Calculated properties

Q: What does ωB97X-D3(BJ) give for the gas-phase ligand exchange NbCp(CO)4 + AlH3 → NbH(CO)4 + AlH2Cp?
A: The Nb–H internuclear separation for the new bond in the first-listed product is 1.76 Å, the Mayer bond order (MBO) of the newly formed Nb–H bond in the first product is 0.75, the net atomic charge of Nb in the first product by Hirshfeld partitioning is 0.42 e, the distance between the newly bonded Al and C atoms in the second product is 2.23 Å, the second-product Mayer bond order for the newly created Al–C bond is 1.88 and the Hirshfeld atomic charge of Al in the second reaction product is 0.40 e.